r2SCAN+rVV10 predicts that YNiSb (F-43m, cubic) has an E_f of -1.00 eV atom⁻¹. DFT-r2SCAN gives ThRuBi (F-43m, cubic) an E_f of -0.47 eV atom⁻¹. PBE0 predicts that Li2GeO3 (C2/c) has an E_f of -2.03 eV atom⁻¹. r2SCAN+rVV10 gives AgSbI4 (P2/c, monoclinic) an E_f of -0.31 eV atom⁻¹. DFT-r2SCAN gives ScC (Cmcm) an E_f of -0.25 eV atom⁻¹. r2SCAN+rVV10 gives LiAlSn2As4 (I-4) an E_f of -0.35 eV atom⁻¹. r2SCAN+rVV10 gives Li4CdP2 (P-4m2, tetragonal) an E_f of -0.53 eV atom⁻¹. r2SCAN+rVV10 gives Hf2TiC2Cl2 (R-3m, rhombohedral) an E_f of -1.51 eV atom⁻¹.